DFT results

r2SCAN with spin-orbit coupling, by independent particles and with the shift to HSE06's gap predicts that Bi6Cl6MoO9 (C2/m) (gap: HSE06, wavelength: 589, thickness: 500) has a polarization anisotropy of the absorption onset with spin-orbit coupling of 0.37 eV, an optical absorption coefficient at 589 nm including spin-orbit coupling of 0 per μm, an upper limit of solar power conversion efficiency (PCE) for a 500 nm film with SOC included of 1.0 %, an electronic part of the relative permittivity at the IPA level with spin-orbit effects of 5.58 and an Abbe number including spin–orbit coupling of 16.4.
r2SCAN with spin-orbit coupling, by independent particles and with the shift to HSE06's gap predicts that BiSeTe (C2/m) (gap: HSE06, wavelength: 589, thickness: 500) has a polarization anisotropy of the absorption onset with spin-orbit coupling of 0.20 eV, an optical absorption coefficient at 589 nm including spin-orbit coupling of 31.06 per μm, an upper limit of solar power conversion efficiency (PCE) for a 500 nm film with SOC included of 15.6 % and an electronic part of the relative permittivity at the IPA level with spin-orbit effects of 21.77.